Crystal  Space group  Method  G [GPa]  Modulus of elasticity [GPa]
cubic Mn4GaSe8  F-43m, no. 216  r²SCAN+rVV10  26  67